H-covered Ge(100)-(2×1) at 1 ML (one H per dimer atom), reaction Ge-H* + GaMe3 → Ge-Me* + GaHMe2 (ligand's swap with surface hydrogen), 1.28 nm² simulation cell by r2SCAN+rVV10 => TS distance between the Ge and C atoms that become bonded 2.51 Å, TS distance between the Ga and H atoms that become bonded 1.68 Å, TS bond length of the Ge–H bond that is cleaved 1.83 Å, TS bond length of the Ga–C bond that is cleaved 2.15 Å, minimum possible magnitude of the imaginary frequency at the saddle point 169 1/cm